Calculated properties

crystal; space group; system; method; result
lanthanum scandium oxide (La3ScO6); R-3; -; DD-r2SCANH with spin-orbit coupling; smallest vertical gap relative to the band gap E_g, both from DD-r2SCANH 0.00 eV
zirconium ruthenium silicide (ZrRuSi); P-62m; (20-21)-oriented surface; DFT-r2SCAN; WF 4.16 eV